Relaxed structures from a DFT study of Ni on Au's site at the 1/2⟨110⟩ edge dislocation in Au (Fm-3m)

They can include metastable forms and reference structures, such as a clean host or a free molecule. Learned potentials proposed many of the starting structures, and made any amorphous part.

The defect in the dipole's cell (Au743Ni), relaxed in PBEsol with the first 502 atoms held:
744
Lattice="45.2454 0 0 0.075 28.1256 2.5003 0 0 10.0012" pbc="T T T"
Au 8.725 1.284 0.74
Au 23.876 1.319 0.722
Au 11.742 1.388 0.701
Au 14.77 1.437 0.68
Au 17.816 1.442 0.676
Au 20.855 1.407 0.688
Au 36.059 7.801 0.727
Au 38.954 7.782 0.73
Au 41.85 7.791 0.73
Au 44.748 7.834 0.726
Au 2.397 7.917 0.72
Au 30.279 7.947 0.721
Au 33.164 7.853 0.723
Au 5.265 8.04 0.729
Au 27.429 8.082 0.746
Au 2.692 1.002 0.824
Au 5.706 1.143 0.784
Au 26.898 1.184 0.766
Au 8.085 8.195 0.786
Au 24.631 8.24 0.828
Au 41.935 0.827 0.868
Au 44.934 0.892 0.854
Au 10.857 8.327 0.906
Au 21.872 8.342 0.965
Au 19.122 8.338 1.106
Au 13.607 8.359 1.054
Au 16.362 8.323 1.15
Au 13.216 3.692 1.431
Au 16.287 3.703 1.404
Au 19.368 3.695 1.414
Au 7.133 3.493 1.539
Au 25.469 3.533 1.517
Au 10.166 3.622 1.484
Au 22.427 3.647 1.46
Au 37.453 3.122 1.637
Au 40.42 3.116 1.639
Au 1.121 3.234 1.616
Au 34.482 3.171 1.627
Au 43.388 3.154 1.634
Au 31.498 3.261 1.604
Au 4.117 3.352 1.584
Au 28.494 3.389 1.567
Au 0.866 10.234 1.57
Au 43.256 10.17 1.56
Au 3.706 10.35 1.588
Au 6.524 10.511 1.628
Au 26.188 10.561 1.65
Au 9.333 10.673 1.691
Au 23.378 10.706 1.72
Au 3.58 17.543 1.659
Au 6.395 17.71 1.705
Au 9.23 17.838 1.727
Au 12.082 17.915 1.736
Au 14.941 17.947 1.742
Au 17.8 17.95 1.741
Au 20.657 17.926 1.733
Au 12.148 10.764 1.77
Au 14.959 10.774 1.836
Au 17.758 10.766 1.849
Au 20.563 10.766 1.799
Au 14.734 5.961 2.128
Au 17.836 5.956 2.11
Au 11.62 5.932 2.216
Au 20.948 5.943 2.174
Au 27.104 5.74 2.337
Au 8.536 5.837 2.303
Au 24.056 5.868 2.272
Au 38.944 5.437 2.425
Au 33.065 5.519 2.405
Au 36.009 5.46 2.419
Au 41.877 5.451 2.424
Au 44.818 5.5 2.414
Au 2.53 5.586 2.391
Au 30.101 5.614 2.378
Au 5.511 5.705 2.356
Au 44.653 12.575 2.41
Au 2.242 12.672 2.435
Au 22.379 27.209 2.439
Au 13.37 27.258 2.431
Au 16.373 27.289 2.425
Au 19.377 27.273 2.427
Au 5.064 12.825 2.466
Au 7.881 12.995 2.504
Au 24.837 13.035 2.514
Au 10.707 13.117 2.546
Au 2.024 19.863 2.49
Au 4.35 26.916 2.527
Au 7.366 27.061 2.485
Au 25.385 27.099 2.469
Au 10.372 27.181 2.451
Au 22.01 13.134 2.558
Au 13.537 13.169 2.586
Au 16.361 13.175 2.608
Au 19.182 13.169 2.596
Au 4.832 20.02 2.564
Au 7.691 20.152 2.58
Au 10.581 20.245 2.574
Au 13.479 20.298 2.568
Au 16.376 20.317 2.565
Au 19.271 20.307 2.564
Au 22.166 20.265 2.566
Au 1.331 26.782 2.569
Au 10.233 1.343 3.22
Au 25.387 1.255 3.243
Au 13.253 1.419 3.188
Au 16.292 1.444 3.176
Au 19.338 1.43 3.18
Au 22.366 1.37 3.203
Au 34.611 7.822 3.225
Au 37.507 7.788 3.229
Au 40.402 7.783 3.231
Au 43.299 7.808 3.229
Au 0.952 7.87 3.223
Au 31.719 7.895 3.221
Au 3.836 7.973 3.221
Au 28.848 8.009 3.228
Au 6.682 8.115 3.25
Au 1.189 0.941 3.341
Au 4.198 1.07 3.305
Au 7.216 1.216 3.263
Au 26.023 8.162 3.279
Au 9.475 8.27 3.34
Au 0.808 15.003 3.265
Au 3.63 15.142 3.306
Au 6.448 15.313 3.343
Au 43.435 0.854 3.363
Au 23.248 8.304 3.393
Au 9.273 15.454 3.371
Au 12.109 15.536 3.394
Au 20.619 15.545 3.396
Au 23.454 15.48 3.37
Au 14.947 15.566 3.411
Au 17.783 15.567 3.412
Au 6.047 22.423 3.434
Au 9.021 22.534 3.402
Au 11.973 22.612 3.381
Au 20.78 22.63 3.375
Au 14.911 22.654 3.371
Au 17.844 22.66 3.369
Au 12.233 8.358 3.48
Au 20.498 8.352 3.541
Au 3.036 22.29 3.481
Au 14.983 8.34 3.616
Au 17.743 8.322 3.647
Au 14.748 3.701 3.913
Au 17.829 3.701 3.905
Au 20.9 3.68 3.934
Au 26.984 3.461 4.044
Au 8.648 3.562 4.013
Au 23.95 3.597 3.988
Au 11.689 3.666 3.956
Au 35.969 3.141 4.133
Au 38.937 3.113 4.139
Au 41.903 3.13 4.138
Au 32.992 3.211 4.118
Au 44.876 3.189 4.128
Au 2.616 3.289 4.102
Au 29.999 3.321 4.088
Au 5.622 3.421 4.063
Au 41.827 10.155 4.056
Au 44.685 10.196 4.064
Au 2.288 10.285 4.078
Au 5.117 10.426 4.105
Au 27.593 10.475 4.123
Au 2.176 17.46 4.127
Au 7.929 10.596 4.157
Au 24.784 10.642 4.183
Au 10.74 10.73 4.23
Au 4.986 17.629 4.186
Au 7.81 17.78 4.218
Au 10.655 17.883 4.233
Au 13.511 17.936 4.24
Au 19.228 17.942 4.238
Au 22.084 17.901 4.227
Au 16.371 17.952 4.243
Au 4.433 24.638 4.248
Au 7.445 24.777 4.207
Au 10.434 24.886 4.177
Au 22.317 24.912 4.167
Au 13.409 24.956 4.161
Au 16.376 24.985 4.156
Au 19.343 24.97 4.157
Au 21.971 10.748 4.261
Au 13.555 10.776 4.307
Au 19.159 10.769 4.331
Au 1.404 24.503 4.301
Au 16.359 10.767 4.351
Au 16.286 5.958 4.608
Au 19.389 5.955 4.633
Au 22.508 5.913 4.725
Au 13.179 5.955 4.667
Au 7.017 5.772 4.833
Au 25.588 5.808 4.809
Au 10.07 5.893 4.764
Au 37.477 5.444 4.924
Au 40.41 5.44 4.926
Au 1.049 5.539 4.904
Au 34.539 5.485 4.914
Au 43.346 5.471 4.921
Au 4.016 5.642 4.875
Au 31.586 5.562 4.893
Au 28.608 5.674 4.86
Au 0.826 12.616 4.923
Au 11.871 27.226 4.939
Au 20.878 27.247 4.931
Au 14.871 27.28 4.927
Au 17.875 27.287 4.926
Au 3.654 12.743 4.95
Au 6.472 12.912 4.985
Au 9.293 13.065 5.025
Au 23.424 13.094 5.036
Au 3.421 19.942 5.036
Au 2.84 26.845 5.049
Au 5.859 26.99 5.006
Au 8.871 27.126 4.967
Au 23.88 27.16 4.952
Au 12.122 13.151 5.067
Au 14.95 13.175 5.101
Au 17.771 13.173 5.106
Au 20.595 13.158 5.079
Au 6.256 20.09 5.077
Au 9.134 20.204 5.078
Au 12.03 20.277 5.071
Au 14.928 20.312 5.066
Au 17.823 20.316 5.064
Au 20.719 20.291 5.065
Au 45.068 26.729 5.089
Au 8.725 1.284 5.741
Au 23.876 1.319 5.722
Au 11.742 1.388 5.702
Au 14.77 1.437 5.68
Au 17.816 1.442 5.676
Au 20.855 1.407 5.689
Au 36.059 7.801 5.728
Au 38.954 7.782 5.73
Au 41.85 7.791 5.731
Au 44.748 7.834 5.727
Au 2.397 7.917 5.721
Au 30.279 7.947 5.722
Au 33.164 7.853 5.723
Au 5.265 8.04 5.729
Au 27.429 8.082 5.746
Au 2.692 1.002 5.825
Au 5.706 1.143 5.785
Au 26.898 1.184 5.767
Au 8.085 8.195 5.787
Au 24.631 8.24 5.829
Au 2.22 15.065 5.786
Au 5.039 15.228 5.826
Au 41.935 0.827 5.868
Au 44.934 0.892 5.855
Au 10.857 8.327 5.907
Au 7.859 15.39 5.858
Au 10.69 15.503 5.884
Au 22.037 15.52 5.884
Au 13.528 15.556 5.904
Au 16.365 15.569 5.914
Au 19.2 15.56 5.907
Au 7.538 22.482 5.917
Au 10.499 22.578 5.89
Au 13.443 22.638 5.875
Au 19.311 22.649 5.871
Au 22.252 22.601 5.881
Au 16.378 22.661 5.87
Au 21.872 8.342 5.966
Au 1.511 22.229 6.014
Au 4.548 22.358 5.955
Au 19.122 8.338 6.106
Au 13.607 8.359 6.054
Au 16.362 8.323 6.15
Au 13.216 3.692 6.431
Au 16.287 3.703 6.404
Au 19.368 3.695 6.415
Au 7.133 3.493 6.54
Au 25.469 3.533 6.517
Au 10.166 3.622 6.485
Au 22.427 3.648 6.46
Au 37.453 3.122 6.637
Au 40.42 3.116 6.64
Au 1.121 3.234 6.617
Au 34.482 3.171 6.628
Au 43.388 3.154 6.635
Au 31.498 3.261 6.605
Au 4.117 3.352 6.585
Au 28.494 3.389 6.568
Au 0.866 10.234 6.57
Au 43.256 10.17 6.56
Au 3.706 10.35 6.589
Au 6.524 10.511 6.628
Au 26.188 10.561 6.65
Au 9.333 10.673 6.692
Au 23.378 10.706 6.721
Au 3.58 17.543 6.66
Au 6.395 17.71 6.705
Au 9.23 17.838 6.727
Au 12.082 17.915 6.737
Au 14.941 17.947 6.742
Au 17.8 17.95 6.742
Au 20.657 17.926 6.733
Au 5.942 24.71 6.727
Au 8.942 24.836 6.69
Au 11.923 24.926 6.667
Au 20.829 24.947 6.661
Au 23.809 24.867 6.678
Au 14.893 24.976 6.658
Au 17.859 24.983 6.656
Au 12.148 10.764 6.77
Au 14.959 10.774 6.837
Au 17.758 10.766 6.85
Au 20.563 10.766 6.8
Au 2.92 24.567 6.774
Au 14.734 5.961 7.129
Au 17.836 5.956 7.11
Au 11.62 5.933 7.217
Au 20.948 5.943 7.175
Au 27.104 5.74 7.338
Au 8.536 5.837 7.304
Au 24.056 5.868 7.272
Au 38.944 5.437 7.426
Au 33.065 5.519 7.405
Au 36.009 5.46 7.42
Au 41.877 5.451 7.425
Au 44.818 5.5 7.414
Au 2.53 5.586 7.392
Au 30.101 5.614 7.378
Au 5.511 5.705 7.356
Au 44.653 12.575 7.411
Au 2.242 12.672 7.436
Au 22.379 27.209 7.44
Au 13.37 27.258 7.432
Au 16.373 27.289 7.426
Au 19.377 27.273 7.427
Au 5.064 12.825 7.467
Au 7.881 12.995 7.505
Au 24.837 13.035 7.515
Au 10.707 13.117 7.547
Au 2.024 19.863 7.491
Au 4.35 26.916 7.527
Au 7.366 27.061 7.486
Au 25.385 27.099 7.47
Au 10.372 27.181 7.452
Au 22.01 13.134 7.559
Au 13.537 13.169 7.587
Au 16.361 13.175 7.608
Au 19.182 13.169 7.597
Au 4.832 20.02 7.564
Au 7.691 20.152 7.581
Au 10.581 20.245 7.575
Au 13.479 20.298 7.568
Au 16.376 20.317 7.565
Au 19.271 20.307 7.565
Au 22.166 20.265 7.567
Au 1.331 26.782 7.57
Au 10.233 1.343 8.22
Au 25.387 1.255 8.244
Au 13.253 1.419 8.188
Au 16.292 1.444 8.177
Au 19.338 1.43 8.18
Au 22.366 1.37 8.203
Au 34.611 7.822 8.226
Au 37.507 7.788 8.23
Au 40.402 7.783 8.231
Au 43.299 7.808 8.229
Au 0.952 7.87 8.224
Au 31.719 7.895 8.221
Au 3.836 7.973 8.222
Au 28.848 8.009 8.229
Au 1.189 0.941 8.341
Au 4.198 1.07 8.306
Au 7.216 1.216 8.263
Au 6.682 8.115 8.25
Au 26.023 8.162 8.279
Au 9.475 8.27 8.34
Au 0.808 15.003 8.265
Au 3.63 15.142 8.307
Au 6.448 15.313 8.344
Au 43.435 0.854 8.364
Au 23.248 8.304 8.393
Au 9.273 15.454 8.372
Au 12.109 15.536 8.395
Au 20.619 15.545 8.397
Au 23.454 15.48 8.37
Au 14.947 15.566 8.411
Au 17.783 15.567 8.413
Au 6.047 22.423 8.435
Au 9.021 22.534 8.402
Au 11.973 22.612 8.381
Au 20.78 22.63 8.375
Au 14.911 22.654 8.372
Au 17.844 22.66 8.37
Au 12.233 8.358 8.481
Au 20.498 8.352 8.541
Au 3.036 22.29 8.481
Au 14.983 8.34 8.616
Au 17.743 8.322 8.647
Au 14.749 3.701 8.913
Au 17.829 3.701 8.905
Au 20.9 3.68 8.934
Au 26.984 3.461 9.044
Au 8.648 3.562 9.013
Au 23.95 3.597 8.989
Au 11.689 3.666 8.957
Au 35.969 3.141 9.134
Au 38.937 3.113 9.139
Au 41.903 3.13 9.139
Au 32.992 3.211 9.118
Au 44.876 3.189 9.128
Au 2.616 3.289 9.102
Au 29.999 3.321 9.088
Au 5.622 3.421 9.064
Au 41.827 10.155 9.056
Au 44.685 10.196 9.065
Au 2.288 10.285 9.078
Au 5.117 10.426 9.106
Au 27.593 10.475 9.123
Au 2.176 17.46 9.128
Au 7.928 10.596 9.157
Au 24.784 10.642 9.183
Au 10.74 10.73 9.23
Au 4.986 17.629 9.186
Au 7.81 17.78 9.219
Au 10.655 17.883 9.233
Au 13.511 17.936 9.24
Au 19.228 17.942 9.238
Au 22.084 17.901 9.227
Au 16.371 17.952 9.243
Au 4.433 24.638 9.249
Au 7.445 24.777 9.207
Au 10.434 24.886 9.177
Au 22.317 24.912 9.168
Au 13.409 24.956 9.161
Au 16.376 24.985 9.156
Au 19.343 24.97 9.158
Au 21.971 10.748 9.261
Au 13.555 10.776 9.308
Au 19.159 10.769 9.332
Au 1.404 24.503 9.301
Au 16.359 10.767 9.352
Au 16.286 5.958 9.609
Au 19.389 5.955 9.633
Au 22.508 5.913 9.726
Au 13.179 5.955 9.667
Au 7.017 5.772 9.833
Au 25.588 5.808 9.81
Au 10.07 5.893 9.765
Au 37.477 5.444 9.924
Au 40.41 5.44 9.926
Au 1.049 5.539 9.905
Au 34.539 5.485 9.914
Au 43.346 5.471 9.921
Au 4.016 5.642 9.875
Au 31.586 5.562 9.893
Au 28.608 5.674 9.86
Au 0.826 12.616 9.923
Au 11.871 27.226 9.94
Au 20.878 27.247 9.932
Au 14.871 27.28 9.928
Au 17.875 27.287 9.926
Au 3.654 12.743 9.951
Au 6.472 12.912 9.985
Au 9.293 13.065 10.026
Au 23.424 13.094 10.037
Au 3.421 19.942 10.036
Au 2.84 26.845 10.049
Au 5.859 26.99 10.006
Au 8.871 27.126 9.967
Au 23.88 27.16 9.953
Au 12.122 13.151 10.068
Au 14.95 13.175 10.101
Au 17.771 13.173 10.107
Au 20.595 13.158 10.08
Au 6.256 20.09 10.078
Au 9.134 20.204 10.079
Au 12.03 20.277 10.071
Au 14.928 20.312 10.066
Au 17.823 20.316 10.065
Au 20.719 20.291 10.066
Au 45.068 26.729 10.089
Au 2.22 15.065 10.787
Au 5.039 15.228 10.826
Au 7.859 15.39 10.859
Au 10.69 15.503 10.884
Au 22.037 15.52 10.884
Au 13.528 15.556 10.905
Au 16.365 15.569 10.915
Au 19.2 15.56 10.907
Au 7.538 22.482 10.917
Au 10.499 22.578 10.89
Au 13.443 22.638 10.875
Au 19.311 22.649 10.872
Au 22.252 22.601 10.882
Au 16.378 22.661 10.87
Au 1.511 22.229 11.014
Au 4.548 22.358 10.956
Au 5.941 24.71 11.727
Au 8.942 24.836 11.691
Au 11.923 24.926 11.668
Au 20.829 24.947 11.661
Au 23.809 24.867 11.679
Au 14.893 24.976 11.658
Au 17.859 24.983 11.656
Au 2.92 24.567 11.774
Au 32.928 0.912 0.842
Au 29.924 1.033 0.804
Au 35.922 0.834 0.865
Au 38.922 0.804 0.867
Au 40.397 10.148 1.553
Au 34.681 10.19 1.561
Au 37.537 10.155 1.553
Au 31.833 10.267 1.575
Au 29.002 10.395 1.602
Au 0.77 17.395 1.589
Au 31.979 17.427 1.609
Au 29.176 17.595 1.676
Au 26.356 17.749 1.71
Au 23.513 17.864 1.724
Au 36.221 19.775 2.139
Au 38.986 19.787 2.123
Au 41.747 19.753 2.203
Au 38.978 12.531 2.38
Au 41.815 12.536 2.389
Au 33.306 12.605 2.415
Au 36.142 12.551 2.39
Au 30.475 12.714 2.446
Au 33.526 19.739 2.393
Au 44.5 19.755 2.354
Au 27.657 12.878 2.48
Au 30.766 19.902 2.526
Au 31.437 26.799 2.542
Au 28.404 26.955 2.509
Au 27.943 20.058 2.572
Au 25.067 20.179 2.575
Au 37.453 26.646 2.614
Au 34.438 26.694 2.592
Au 40.512 26.657 2.613
Au 43.554 26.692 2.6
Au 37.578 14.927 3.192
Au 40.399 14.923 3.19
Au 43.224 14.937 3.221
Au 34.753 14.961 3.219
Au 31.425 0.972 3.327
Au 28.413 1.108 3.285
Au 31.923 15.035 3.275
Au 29.104 15.193 3.319
Au 26.285 15.359 3.35
Au 37.422 0.813 3.367
Au 40.426 0.808 3.368
Au 34.426 0.868 3.359
Au 26.695 22.454 3.421
Au 23.728 22.558 3.391
Au 32.758 22.182 3.512
Au 29.692 22.324 3.462
Au 35.873 22.129 3.631
Au 42.092 22.142 3.645
Au 45.211 22.184 3.556
Au 38.989 22.145 3.69
Au 39 17.332 3.94
Au 36.199 17.334 3.966
Au 41.798 17.324 3.971
Au 44.609 17.349 4.048
Au 38.967 10.147 4.053
Au 33.255 10.219 4.068
Au 36.108 10.165 4.057
Au 30.414 10.323 4.088
Au 33.387 17.365 4.064
Au 30.581 17.508 4.151
Au 27.769 17.676 4.198
Au 24.936 17.812 4.22
Au 28.311 24.678 4.229
Au 25.303 24.81 4.193
Au 34.376 24.416 4.337
Au 31.349 24.526 4.263
Au 37.431 24.384 4.383
Au 40.529 24.398 4.384
Au 43.6 24.419 4.351
Au 37.62 19.77 4.633
Au 40.378 19.771 4.649
Au 34.895 19.733 4.812
Au 43.129 19.74 4.779
Au 37.559 12.533 4.884
Au 40.396 12.529 4.884
Au 31.889 12.65 4.933
Au 34.723 12.567 4.902
Au 43.234 12.55 4.899
Au 0.637 19.796 4.928
Au 29.066 12.794 4.964
Au 26.249 12.963 4.998
Au 32.158 19.829 4.995
Au 29.921 26.879 5.023
Au 26.893 27.03 4.988
Au 29.361 19.986 5.063
Au 26.508 20.123 5.079
Au 23.619 20.226 5.072
Au 38.983 26.646 5.113
Au 35.944 26.666 5.111
Au 42.038 26.67 5.111
Au 32.932 26.751 5.074
Au 36.164 14.929 5.704
Au 38.987 14.919 5.688
Au 41.809 14.925 5.703
Au 44.638 14.962 5.743
Au 32.93 0.912 5.846
Au 29.918 1.038 5.809
Au 33.336 14.985 5.752
Au 30.515 15.115 5.801
Au 27.698 15.281 5.837
Au 35.925 0.834 5.865
Au 38.923 0.803 5.868
Au 24.873 15.428 5.862
Au 28.188 22.395 5.94
Au 25.208 22.511 5.905
Au 31.207 22.266 5.981
Au 34.276 22.15 6.064
Au 43.654 22.156 6.103
Au 37.407 22.12 6.183
Au 40.539 22.14 6.175
Au 37.599 17.318 6.445
Au 40.395 17.327 6.448
Au 34.792 17.331 6.514
Au 43.201 17.328 6.508
Au 40.396 10.149 6.554
Au 34.681 10.19 6.564
Au 37.537 10.155 6.556
Au 31.834 10.267 6.578
Au 29.003 10.398 6.604
Au 0.77 17.394 6.591
Au 31.99 17.442 6.619
Au 29.182 17.598 6.679
Au 26.359 17.751 6.713
Au 23.515 17.864 6.725
Au 29.823 24.61 6.748
Au 26.804 24.749 6.71
Au 32.852 24.479 6.806
Au 45.127 24.452 6.828
Au 35.892 24.371 6.874
Au 38.973 24.384 6.881
Au 42.066 24.403 6.873
Au 38.998 19.775 7.133
Au 36.26 19.708 7.238
Au 41.753 19.75 7.209
Au 38.975 12.534 7.384
Au 41.813 12.537 7.39
Au 33.307 12.61 7.421
Au 36.141 12.554 7.395
Au 30.479 12.724 7.449
Au 44.503 19.755 7.357
Au 27.658 12.88 7.48
Au 33.573 19.787 7.473
Au 30.786 19.917 7.537
Au 28.403 26.958 7.507
Au 27.95 20.061 7.578
Au 25.07 20.18 7.579
Au 37.459 26.645 7.611
Au 34.443 26.695 7.599
Au 40.509 26.652 7.613
Au 43.554 26.692 7.603
Au 31.422 26.816 7.555
Au 37.57 14.945 8.197
Au 40.393 14.928 8.192
Au 43.221 14.938 8.222
Au 34.752 14.976 8.233
Au 31.431 0.966 8.326
Au 28.41 1.11 8.29
Au 31.931 15.063 8.281
Au 29.108 15.2 8.32
Au 37.422 0.812 8.369
Au 40.425 0.807 8.367
Au 34.428 0.866 8.357
Au 26.287 15.36 8.35
Au 26.694 22.456 8.421
Au 23.728 22.558 8.392
Au 32.732 22.224 8.52
Au 29.692 22.334 8.46
Au 35.798 22.035 8.649
Au 42.094 22.143 8.646
Au 45.211 22.185 8.557
Au 38.979 22.136 8.676
Au 38.983 17.348 8.942
Au 41.789 17.326 8.972
Au 44.605 17.35 9.048
Au 36.182 17.386 8.993
Au 38.967 10.15 9.053
Au 33.256 10.224 9.07
Au 36.108 10.17 9.058
Au 30.416 10.326 9.088
Au 33.409 17.428 9.077
Au 30.594 17.525 9.151
Au 27.777 17.68 9.199
Au 24.94 17.813 9.22
Au 28.307 24.681 9.231
Au 25.302 24.81 9.194
Au 34.394 24.391 9.344
Au 31.332 24.541 9.285
Au 37.413 24.364 9.362
Au 40.519 24.395 9.379
Au 43.598 24.42 9.354
Au 37.545 19.793 9.664
Au 40.349 19.772 9.651
Ni 34.902 19.677 9.814
Au 43.117 19.74 9.777
Au 37.559 12.543 9.885
Au 40.396 12.532 9.883
Au 34.724 12.58 9.905
Au 43.234 12.55 9.899
Au 31.891 12.66 9.932
Au 0.633 19.797 9.928
Au 29.066 12.794 9.963
Au 26.249 12.962 9.997
Au 32.25 19.858 9.974
Au 29.912 26.885 10.033
Au 26.891 27.031 9.99
Au 29.394 19.991 10.057
Au 26.518 20.123 10.079
Au 23.62 20.226 10.072
Au 38.975 26.64 10.111
Au 32.944 26.736 10.074
Au 35.95 26.661 10.108
Au 42.033 26.668 10.109
Au 38.988 14.928 10.687
Au 41.809 14.927 10.703
Au 36.165 14.953 10.706
Au 44.638 14.962 10.743
Au 33.341 15.006 10.75
Au 30.513 15.113 10.797
Au 27.696 15.279 10.836
Au 24.872 15.427 10.861
Au 28.189 22.391 10.938
Au 25.209 22.509 10.905
Au 34.321 22.033 11.031
Au 31.205 22.252 10.991
Au 43.651 22.154 11.104
Au 40.539 22.143 11.17
Au 37.449 22.157 11.17
Au 40.396 17.333 11.447
Au 37.606 17.335 11.455
Au 43.201 17.329 11.507
Au 34.802 17.379 11.496
Au 26.804 24.746 11.712
Au 32.884 24.428 11.791
Au 45.127 24.45 11.828
Au 29.824 24.602 11.754
Au 35.881 24.372 11.858
Au 38.982 24.399 11.886
Au 42.065 24.403 11.871
